Q: What does DFT (r2SCAN) give for Re at the Σ11 (113)[1-10] symmetric tilt grain boundary in fcc Cu (most stable site, one solute atom per 0.85 nm²)?
A: The nearest Cu neighbour distance from the Re solute is 2.55 angstrom, the Bader charge of the Re solute is 0.02 e, the on-site moment of the Re solute by Hirshfeld population analysis is 0.00 μ_B and the Voronoi volume of the Re solute is 12.5 Å³.

Task: estimate the HSE06 ΔSCF on r2SCAN geometries result for the Be_C–As_C complex in C (space group #227) (charge -1, atom: Be with 3 C at 1.61 Å and 1 As at 1.81 Å, part of the defect) (remark: such values missed their lab check, which had only other elements; one k-point can split like atoms by about 0.3 eV).
Answer: Be 1s XPS chemical shift vs. Be on the C site (q = -2) 1.64 eV

Q: What does DFT (r2SCAN) give for an O atom (bonded to 2 In, 1 Ga and 1 Zn; 2.75 Å from the defect) at an O vacancy holding one H (charge -1; as H on metal; the missing O was bonded to 1 In, 2 Ga and 1 Zn; nearest metals Ga at 1.6 Å, Ga at 1.6 Å, Zn at 2.1 Å, In at 2.1 Å and In at 3.7 Å) in amorphous In-Ga-Zn oxide (In:Ga:Zn = 2:1:1) (remark: not checked against measurements; a learned potential made the glass; it may ionize in a larger cell; metals trap two of the electrons, and in HSE06 such forms are almost never as stable as charge +1; without the cell's charged background, about 0.2 eV higher per unit of positive charge; with the core hole its sign may differ)?
A: The initial-state O 1s core-level binding energy shift relative to the O average in the defect-free film is -0.12 eV and the defect-induced initial-state shift in the O 1s binding energy of the same atom is -0.17 eV.

Task: estimate the LAK on r2SCAN geometries result for an O atom (bonded to 1 Ga and 3 Zn at 1.92 to 2.03 Å) in amorphous InGaZnO_x (In/Ga/Zn molar ratio 1/3/6) (pristine structure from quench run 8) (remark: such values missed their lab check; a learned potential made the glass).
Answer: ¹⁷O quadrupole coupling C_Q (eQV_zz/h) 1.82 MHz

Task: estimate the RPBE//r2SCAN+rVV10 result for the removal of one surface atom as Ru(g) on ruthenium (10-10) surface, bare before adsorption, with 1.1 × 10¹⁴ Cl atoms/cm² adsorbed (0.92 nm² slab cell) (remark: not checked against measurements; an upper bound; its electronic state is in doubt; r2SCAN+rVV10's magnetism here may be an artefact).
Answer: lowest removal energy found among the sites, with any ligands supplied by the surface 7.09 eV

Task: estimate the rev-vdW-DF2 result for adsorbed TaBr on Al-terminated Al3Ta(110) carrying 9.3 pre-adsorbed C per nm² (slab cell with a surface area of 1.4 nm²) (remark: the surface itself rearranges; an adsorbed state may be short-lived; the layer has a lower arrangement that the search missed; the search may have missed a lower arrangement of the layer; may include a further rebuilding of the surface).
Answer: nearest-neighbour Ta_ads–Al_surf distance 2.89 angstrom, shortest adsorbate-surface Ta-Ta bond length 2.94 angstrom and d_Ta–Br of the adsorbed species 2.50 angstrom

Q: What does HSE06 on r2SCAN+rVV10 geometries give for polar orthorhombic (Pca21) HfO2 with Er on 6.25% of the cation sites and compensating vacancies on 1.56% of the O sites ((111) film at -2% biaxial strain, one quasi-random Hf30Er2O63 cell, uniform polarization reversal through the tetragonal structure) (remark: 4f levels left out)?
A: The computed energy band gap (at the transition state) is 5.43 eV.

Task: estimate the rev-vdW-DF2 result for the reaction TiCl4(gas) + 3 SiH3N(CH3)2(gas) ⟶ TiSi(solid) + 3 CH3NCH2(gas) + 2 SiCl2(gas) + 6 H2(gas) (remark: this method missed its lab check, putting depositions too far uphill).
Answer: reaction energy (electronic) 7.10 eV, free energy change of the reaction at 200 °C, 1 bar of each gas 2.02 eV, free energy change of the reaction at 300 °C, 1 bar of each gas 1.12 eV and free energy change of the reaction at 400 °C, 1 bar of each gas 0.22 eV

Task: estimate the harmonic transition-state theory on optB88-vdW//rev-vdW-DF2 result for MoOF4* → MoOF3* + F* on Mo(110) precovered with 3.6 C2H5/nm² (slab cell with a surface area of 1.12 nm²) (remark: the same calculation in rev-vdW-DF2 missed its lab check on clean surfaces' barriers; the layer rearranges into a higher form than its reference, and a lower one may exist; it may split as it lands; the barrier may be too high, as the path starts above the reactants' lowest state; may be too fast, as any rise to the separated fragments isn't counted).
Answer: decadic logarithm of the forward rate coefficient in s⁻¹ at 200 °C 7.8, decadic logarithm of the forward rate coefficient in s⁻¹ at 300 °C 8.8 and decadic logarithm of the forward rate coefficient in s⁻¹ at 400 °C 9.5

Q: What does rev-vdW-DF2 give for the band of the torsion of OH bonded to Hf (mixed with the motion of the slab's own bonds; one mode per cell) at the reacting site before the step O-H* + MoOCl4 → O-MoOCl3* + HCl on (-111) facet of monoclinic HfO2 hydroxylated to 2.3 terminal and 2.3 bridging OH sites per nm² (1.3 nm² per periodic cell) (remark: not checked against measurements; other bonds also changed, which the equation doesn't show; less sure, as it couples to atoms that were held)?
A: The infrared intensity per cell for polarization perpendicular to the surface is 17 km/mol.

Task: estimate the PBEsol ΔSCF on r2SCAN+rVV10 geometries result for a C atom (bonded to 3 H and N; one of 3 alike) of intact adsorbed NMe3 on bare, distorted (100) surface of cubic TaN (surface coverage 0.65 nm⁻²) (remark: its lab check passed, but had no case like this; the thin slab distorts; the surface is metastable, as it has a lower form; the slab is probably too thin, so it may be 0.4 eV off; the hole is probably overscreened in this small cell).
Answer: C 1s core-level binding energy (CLBE, Fermi-level reference, aligned to one measured peak) 286.62 eV

Q: What does PBEsol on r2SCAN geometries give for vacancy-assisted Os migration in WSi2 (space group #139) (substitutional on the W site, paired with V_W) (remark: the same calculation in r2SCAN missed its lab check; may not be converged with the cell's size; an upper bound)?
A: The extrinsic diffusion activation energy (fixed vacancy concentration) is 6.57 eV.